{"compound": "oxygen vacancy with an added hydrogen atom near the interface of orthorhombic Hf₀.₅Zr₀.₅O₂(100) deposited on amorphous Al₂O₃", "system": "d_int = 0.0 Å (in a-Al₂O₃, from interface #1)", "method": "HSE06", "remark": "one site in one model; not checked against measurements", "binding energy (positive if bound) relative to interstitial H 6.5 Å into the orthorhombic Hf0.5Zr0.5O2 (Fermi level at the CBM of orthorhombic Hf0.5Zr0.5O2) [eV]": 0.55}